Q: What does r²SCAN+rVV10 give for a C atom (in C2H5S; bonded to 3 H and C) of the adsorbed product of the step EtSH → SEt* + H* (EtSH dissociates at a bond to H) on bare W(110) (coverage 0.88 per nm²) (remark: the product may have lower forms)?
A: The interatomic distance between bonded C and H atoms is 1.09 angstrom, the d(C–C) is 1.51 angstrom and the height relative to the topmost heavy atom of the surface before adsorption is 3.9 angstrom.

Task: estimate the LAK on r²SCAN geometries result for an In atom (bonded to 6 O at 2.12 to 2.26 Å) in amorphous In2O3 (defect-free quenched configuration #4) (remark: such values missed their lab check, which had only other elements; a learned potential made the glass).
Answer: ¹¹⁵In quadrupolar coupling constant C_Q 152 MHz

Q: What does HISS give for a Cl interstitial defect adjacent to S on a lattice site in diamond cubic Si [Fd-3m, #227] (spin-polarized, total moment 0 μB at charge state +1 and 1 μB at charge state 0) (remark: it has rearranged away from the named sites; this method missed its lab check)?
A: The E(0/+1) - E_VBM is 1.16 eV and the E_CBM - E(0/+1) is 0.27 eV.

Q: What does r²SCAN+rVV10//rev-vdW-DF2 give for the reaction MoO2F2* + H* → MoO2F* + HF* on Mo(110) precovered with 10.7 H per nm² (1.12 nm² cell) (remark: the same calculation in rev-vdW-DF2 missed its lab check on clean surfaces' barriers; the barrier may be too high, as the path starts above the reactants' lowest state; only an estimate, as no saddle converged)?
A: The ΔE‡ from the separately adsorbed reactants is 2.00 eV.

Task: estimate the B2GP-PLYP-D3(BJ)//ωB97X-D3(BJ) result for the gas-phase ion-pair formation e⁻ + acac → CH3C(O)CHCO⁻ + CH3⁺ + e⁻ (parent molecule: the neutral radical of the acetylacetonato ligand) (remark: not checked against measurements).
Answer: reaction threshold energy from thermochemistry at 0 K 10.12 eV

Q: What does DD-PBE0 on HSE06 geometries give for W incorporated on the Si sublattice in 4H-CSi (4H polytype, charge +1, spin 1/2, on the quasi-cubic site of Si, about Cs symmetry, nucleus: C with 3 Si at 1.89 to 1.91 Å and 1 W at 2.01 Å, 2.01 Å from the atom with the most spin)?
A: The ¹³C isotropic hyperfine parameter a_iso is -15.0 MHz, the dipolar ¹³C hyperfine coupling constant T (A∥ = a_iso + 2T) is 1.77 MHz and the net unpaired spin inside the atomic Voronoi polyhedron is 0.029 electrons.

Q: What does optB88-vdW//rev-vdW-DF2 give for CH2NH* on Co/Si-terminated CoSi(100) (remark: the same calculation in rev-vdW-DF2 missed its lab check)?
A: The adsorption energy (negative values indicate binding) is -1.91 eV and the formation energy relative to CH4(g), NH3(g) and H2(g) is 0.43 eV.

Q: What does RPBE give for the Σ3 (110)/(114)[1-10] ATGB in CsCl-type RhAl (remark: not checked against measurements)?
A: The W_sep (work of separation) is 2.49 J/m².

Q: What does r²SCAN-D4//ωB97X-D3(BJ) give for the fragmentation of gaseous In(OH)3 into In(OH)2 and OH⁻ upon electron capture (remark: not checked against measurements)?
A: The reaction threshold energy from thermochemistry at 0 K is 1.70 eV.

Task: estimate the PBEsol ΔSCF on r²SCAN+rVV10 geometries result for an N atom (in H5N2, which has no bond to the surface; bonded to 3 H and N; donating 2 H bonds to O) of reacted N2H4 (turned into H5N2 (with H from the slab, with no bond to the surface)) on (111)-oriented TiN with O on every N site of the next growth layer and H attached to one of every three such O atoms (adsorbate coverage of 1.08 per nm²) (remark: not checked against measurements; an idealized termination; other products may be lower; a charge-transfer final state, so the main line may lie higher).
Answer: work-function-corrected N 1s BE shift (adsorbate-free surface Φ added) relative to N bonded to 2 H and N in gas-phase N2H4 0.39 eV

Task: estimate the RPA@PBEsol on r²SCAN+rVV10 geometries result for a 0°-aligned MoS2 homobilayer with a lateral offset midway between those of AbA BcB and AbA CaC stacking (biaxial strain ε = +2%, site order: bottom to top, uppercase = anion) (remark: not checked against measurements; sensitive to the layer spacing, which this method didn't relax).
Answer: E − E(AbA BcB) 12.12 meV per unit cell

Task: estimate the LAK on r²SCAN geometries result for an In atom (neighbours O at 2.05, 2.06, 2.10 and 2.11 Å; nearest metal Zn at 3.07 Å; 2.53 Å from the defect) at an O vacancy (charge +2; the missing O was bonded to 1 In, 1 Ga and 1 Zn; nearest metals Ga at 2.1 Å, In at 2.5 Å, Zn at 2.5 Å, In at 3.3 Å and Ga at 3.4 Å) in InGaZnO4 in a low-density amorphous state at 4.75 g/cm³ (remark: such values missed their lab check, which had only other elements; a learned potential made the glass; the sign means little, as η is near 1).
Answer: ¹¹⁵In quadrupolar coupling constant C_Q -364 MHz and asymmetry parameter of the nuclear quadrupole interaction 0.99

Task: estimate the r²SCAN+rVV10 result for a vacuum-separated Hf0.5Zr0.5O2 (100) slab containing 6 cation layers and constructed from the monoclinic structure (space group P21/c) (ordering: alternating Hf/Zr planes, surface substitution: O → NH, 2 per face per cell, cell area: 27 Å²) (remark: not checked against measurements).
Answer: mean metal–ligand bond length of surface NH2 species attached to 2 metal centres 2.27 angstrom, Bader group charge averaged over surface NH2 species with 2-fold cation coordination -0.61 e, ⟨dM–O⟩ for surface μ_2-O 2.01 angstrom, Bader partial charge averaged over surface oxygen atoms bridging 2 cations -1.28 e, ⟨dM–O⟩ for surface μ_4-O 2.23 angstrom and Bader partial charge averaged over surface oxygen atoms bridging 4 cations -1.38 e

Task: estimate the HSE06-D3//r²SCAN+rVV10 result for NH3 adsorbed on α-cristobalite SiO2(101) with 2.4 OSiMe3 and 2.4 OH per nm² (coverage 0.61 per nm², intact) (remark: not checked against measurements; one of several forms of this termination).
Answer: E_ads (negative for stable adsorption) -0.73 eV

Q: What does optB88-vdW//rev-vdW-DF2 give for the fragmentation of adsorbed Ru(PF3) into one Ru adatom and adsorbed PF3 on Ru(0001) already carrying 5.9 P adatoms per square nanometer (surface cell area 1.02 nm²) (remark: the same calculation in rev-vdW-DF2 missed its lab check on clean surfaces' barriers; the surface itself rearranges; an adsorbed state may be short-lived; the barrier may be too low, as DFT didn't follow the whole path)?
A: The activation barrier for the back reaction starting from separately adsorbed products is 1.10 eV.

Q: What does PBEsol + Boltzmann transport give for fcc Al(111) roughened by a compact island of about half a monolayer of its own atoms (111 Å² surface cell) (remark: the same calculation in r2SCAN missed its lab check)?
A: The diffusivity of surface scattering, 1 - p (0 if perfectly specular) is 0.924 and the Δρ·d per surface, thick-film limit is 8.25 μΩ cm nm.